First-principles data

formula	space group	case	method	remark	surface energy [J/m²]
stannite Cu2HgSnSe4(101) slab	I-42m	-	DFT-r2SCAN	-	0.37
TiCuGa2	P4/mmm	(211) surface	r²SCAN+rVV10	-	2.03
ScMo2O6(101) slab	P4_2/mnm	-	DFT-r2SCAN	-	1.01
BaPdP2O7(211) slab	Pnma	-	DFT-r2SCAN	may be polar	0.79